Simulation summary

α-quartz silicon(IV) oxide (#154), Pb_{Si}, charge -1, spin 1/2, about C1 symmetry, nucleus: Pb with 4 O at 2.10 to 2.18 Å, part of the defect and with the most spin
functional: HSE
remark: the isotropic part lacks core polarization
smallest-magnitude principal value of the ²⁰⁷Pb hyperfine tensor: 32816 MHz
principal ²⁰⁷Pb hyperfine coupling constant, middle by magnitude: 32906 MHz
²⁰⁷Pb hyperfine principal component with the largest absolute value: 33073 MHz